Simulation summary

RhSi [#62], interstitial H atom, at 1 bar H2, assuming no compound formation | RPBE on rescaled r²SCAN geometries (remark: not checked against measurements) | log10 of the hydrogen solubility (atoms per host atom) at 100 °C -14.0 | log10 of the hydrogen solubility (atoms per host atom) at 400 °C -9.3 | log10 of the hydrogen solubility (atoms per host atom) at 800 °C -7.1
MoP [P-6m2], interstitial H, under 1 bar of H2, if no compound forms | r²SCAN+rVV10 on rescaled r²SCAN geometries (remark: not checked against measurements) | log10 of the hydrogen solubility (atoms per host atom) at 100 °C -10.4 | log10 of the hydrogen solubility (atoms per host atom) at 400 °C -7.4 | log10 of the hydrogen solubility (atoms per host atom) at 800 °C -6.1